{"formula": "Ca2 S1 Se3 Sr4 Te2", "sg": "C2/m", "xc": "DFT (PBEsol)", "alloy formation enthalpy from the C2/m parent compounds Ca6SSe3Te2 and Sr6SSe3Te2 [meV atom⁻¹]": 29.36, "hole effective mass (harmonic mean over directions) [m₀]": 0.372}